Calculated properties

r2SCAN+D3(BJ)-ATM+SOC gives the (0001) surface of Hf2CuZn6 in P-3m1 (11.1 Å film) (remark: doubtful: it includes the strain energy of another functional's geometry) a surface formation energy of 1.49 J m⁻².
DFT-PBEsol predicts that the (0 1 0) surface of VCr2 in Cmcm (12.2 Å film) has a surface formation energy of 3.33 J m⁻².
PET-OMat-S (machine-learned potential) gives the (10-10) surface of CaY2Ag6 in P6/mmm (21.0 Å film) a surface formation energy of 0.85 J m⁻².
DFT-r2SCAN gives the (1 0 1) surface of SnGeSe4 in P-42c (15.1 Å film) a surface formation energy of 0.28 J m⁻².
As measured, Cu0.8Au0.2 (alloy) has a mean surface energy of 1.16 J/m² (1123 K). DFT-HSE06 predicts that the (1 1 0) surface of AuCu4 in I4/m (12.4 Å film) (remark: doubtful: it includes the strain energy of another functional's geometry) has a surface formation energy of 1.44 J m⁻².
DFT (LDA) predicts that the (1 0 0) surface of Ni5Ga2Sb in I4/mmm (3.7 Å film) (remark: doubtful: it includes the strain energy of another functional's geometry) has a surface formation energy of 1.72 J m⁻².
DFT-PBEsol gives the (1 1 0) surface of Sr4CaTe5 in I4/mmm (6.6 Å film) a surface formation energy of 0.32 J m⁻².
DFT-r2SCAN predicts that the (110) surface of Hf2NiC in Cmcm (16.4 Å film) has a surface formation energy of 2.71 J m⁻².
PET-OMAD-S (machine-learned potential) gives the (0 1 0) surface of InGa4NAs4 in Cm (5.9 Å film) a surface formation energy of 0.57 J m⁻².
WC predicts that the (0 1 0) surface of Y2ScAlO6 in P2_1/c (5.5 Å film) (remark: doubtful: it includes the strain energy of another functional's geometry) has a surface formation energy of 1.53 J m⁻².
rVV10 gives the (11-20) surface of NaGeBiTe3 in P3m1 (10.8 Å film) (remark: doubtful: it includes the strain energy of another functional's geometry) a surface formation energy of 0.51 J m⁻².
r2SCAN+rVV10 gives the (1 1 0) surface of SnTe3 in P4/mmm (18.9 Å film) (remark: doubtful: it includes the strain energy of another functional's geometry) a surface formation energy of 0.28 J m⁻².
r2SCAN+rVV10 gives the (1 0 1) surface of FeCo4 in I4/m (7.6 Å film) (remark: doubtful: it includes the strain energy of another functional's geometry) a surface formation energy of 3.20 J m⁻².
DFT-HSE06 predicts that the (11-20) surface of RbK3Na2As2 in P3m1 (5.3 Å film) has a surface formation energy of 0.22 J m⁻².
DFT-r2SCAN predicts that the (0 0 1) surface of IrPd8 in I4/mmm (3.9 Å film) has a surface formation energy of 1.78 J m⁻².
PET-OMAD-S (machine-learned potential) gives the (11-20) surface of RbK5As2 in P3m1 (8.7 Å film) a surface formation energy of 0.23 J m⁻².